Calculated properties

Crystal  System  Theory  Remark  Fermi level above the amorphous HfO2 VBM at which charge states +2 and 0 have equal formation energy [eV]
V_O with 2 added F near the a-HfO2/a-SiO2 interface  2.7 Å into the amorphous HfO2 from interface 1  r²SCAN  one site in one model; the glass itself may hold the carrier; includes a wider rearrangement of the stack; involves a charge at which the stack's own anions bond to each other; the same calculation in HSE06 missed its lab check  0.28